First-principles data

GaAl4BN6 (Cm), at 6 GPa by DFT (PBE) => calculated smallest direct gap 3.633 eV